Computed values

Q: What does r2SCAN+rVV10 give for Fe2C [Pnnm]?
A: The maximum local magnetic moment is 1.93 μB, the magnetic polarization J is 1.58 T, the magnitude of the spin polarisation of the Fermi-level density of states is 66 % and the energy gain of the FM state over the most stable alternative spin configuration is 10 meV per magnetic atom.
Experimentally, Fe2C (ε) has a saturation moment per atom of 1.15 μB.

Q: What does r2SCAN give for CuGa5S8 [C2]?
A: The mean atomic volume is 21 Å^3/atom.

Task: estimate the r2SCAN+rVV10 result for Heusler MgNi2Sn.
Answer: plasma frequency along the a axis 6.58 eV, intraband plasma frequency for b-axis polarisation 6.58 eV, ωp (E ∥ c) 6.58 eV and ωp (maximum over directions) 6.58 eV

Q: What does derived from AMSET without the carriers' screening of phonons (r2SCAN's bands fitted to HSE06's, with spin-orbit coupling), and from the phonons' Boltzmann equation (r2SCAN) give for BaCaSn [Pnma]?
A: The figure of merit zT at 900 K and optimal hole doping, with κl scaled from its 300 K value is 0.77.